Simulation summary

Formula	Space group	Case	Functional	Remark	Result
gas-phase abstraction from WCl₅ by SiCl₃ to form WCl₄ and SiCl₄	-	-	CCSD(T)//ωB97X-D3(BJ)	the same calculation in ωB97M-V missed its lab check on transition metals' reaction enthalpies; strong spin-orbit coupling is left out	reaction enthalpy at 298 K -198.5 kJ/mol
Ge(100)-(2×1):OH,H with one OH and one H per dimer and the OH groups aligned along one side of the row	-	reaction O-H* + ZrCl4 → O-ZrCl3* + HCl (first ligand exchange), 1.28 nm² cell	HSE06-D3(BJ)//r2SCAN+rVV10	not checked against measurements	adsorption energy before reaction (negative if bound) -1.74 eV; reaction energy (from the separated reactants to the separated products) -0.83 eV; reaction energy (from the separated reactants to the adsorbed products, before desorption) -0.95 eV; desorption energy of the gaseous product 0.12 eV
Ga-doped tetragonal (P42/nmc) ZrO₂ with Ga on 6.25% of cation sites and compensating vacancies on 1.56% of O sites	-	clamped to the polar phase's (001) plane at -2% biaxial strain, in its own lowest orientation, one quasi-random Zr30Ga2O63 cell	DFT (r2SCAN)	not checked against measurements	shortest edge of the pseudocubic cell 4.960 Å; middle edge of the pseudocubic cell 5.124 Å; longest edge of the pseudocubic cell 5.175 Å
the reaction NiI* → Ni* + I* on Al/Ni-terminated NiAl(110)	-	-	optB88-vdW//rev-vdW-DF2	this method puts whole depositions too far uphill	reaction energy (each species adsorbed separately) 0.23 eV
4H-silicon carbide	P6₃mc, no. 186	interstitial Rh atom (Rhᵢ), net spin 1 μB at charge 0 and 0 μB at charge -1	r2SCAN + one-dimensional multiphonon theory with HSE06 coupling	the carrier changes its orbital on the way; from an extrapolated curve; other routes probably dominate; depends on where the coupling is taken; such values missed their lab check badly, and real capture can be far faster	direct multiphonon capture cross-section at 300 K (hole capture at charge -1) 1.4e-15 cm²
the gas-phase dissociation NiS⁻ → Ni⁻ + S	-	-	ωB97M-V//ωB97X-D3(BJ)	not checked against measurements; a ground state's spin is unsure	dissociation energy at 0 K 4.15 eV
β-silicon nitride	-	Fe-on-Si substitution (FeSi), charge -1, 5 unpaired electrons	DFT (r2SCAN)	-	displacement of Fe from the lattice site 0.06 Å
η2-CuAl	-	-	DFT (r2SCAN)	not checked against measurements	electron-phonon coupling constant λ 0.206; transport electron-phonon coupling constant λ_tr (xx, along a) 0.197; transport electron-phonon coupling constant λ_tr (yy, along b) 0.194; transport electron-phonon coupling constant λ_tr (zz) 0.216; logarithmic average phonon energy ω_log 22.7 meV